PBEsol predicts that BaBi$_{5}$ [C2/m, No. 12] has a cell length a of 8.700 Å, a unit-cell edge length b of 11.13 Å, a length of lattice vector c of 5.042 Å, a crystallographic density D$_{x}$ of 9.832 g/cc, a nearest-neighbor distance averaged over all atoms of 3.238 Å and an avg. distance from Ba to its 14 NNs of 3.781 Å. LDA gives Ag$_{2}$SnCdCl$_{6}$ [R3, No. 146] a m$_{e}$* of 0.83 m_0. PBEsol gives In$_{4}$AsBi$_{3}$ [Pmm2, No. 25] a θ$_{D}$ from the mean sound velocity of 154.2 K. HSE06 gives Ta$_{5}$Ru$_{3}$ [Cmmm, No. 65] (remark: without LO-TO splitting) a top zone-centre optical mode of 231 cm-1. PET-OMAD-S (machine-learned potential) predicts that AuCu2Zn [P4/mmm] has a G$_{H}$ of 47.04 GPa, an isotropic Young's modulus in the Voigt–Reuss–Hill (VRH) scheme of 127.0 GPa, an elastic constant C$_{11}$ of 185.9 GPa, an elastic constant C$_{12}$ of 119.1 GPa, an elastic constant C$_{13}$ of 121.5 GPa and an elastic constant C$_{33}$ of 173.6 GPa. r²SCAN+D4 gives AlInO$_{2}$ [I4mm, No. 107] (+2% uniaxial strain along [110], other dimensions held) a lowest zone-center optical phonon frequency (negative if imaginary) of 202.7 cm-1, a mean electronic dielectric constant ε$_{∞}$ of 4.446 and a directionally averaged long-wavelength refractive index of 2.108. As measured, LiBO2 (P21/c) has a formation enthalpy of -1032.2 kJ/mol, or -2.6745 eV/atom (298.15 K). RPA@r²SCAN predicts that LiBO$_{2}$ [Cc, No. 9] has an E$_{f}$ of -2.59 eV per atom. PBEsol predicts that Ta5NbRh2 [P-4m2] has a lowest zone-center optical phonon frequency (negative if imaginary) of 88.20 cm-1, a ρ$_{ph}$(300 K) in the ab plane of 29.30 μΩ·cm, a phonon resistivity ρ$_{ph}$ parallel to c at T = 300 K of 28.95 μΩ·cm, a λ of 0.338 and a mean free path of electrons at 300 K of 5.995 nm.